First-principles data

Crystal & Case & Method & Remark & Activation energy for diffusion, from the most stable site to the top of the easiest path through the glass (median of 5 cells) [eV] & E$_{top}$ − E$_{site}$ for diffusion, ZPE included (highest point of the easiest path through the glass above the lowest-energy site, 5-cell median) [eV] \\
\hline
amorphous TiSi$_{2}$O$_{6}$ network & one Kr atom & r²SCAN+rVV10 & not checked against measurements; a learned potential made the glass; in some cells counted from a lower form of the glass & 2.09 & 2.11 \\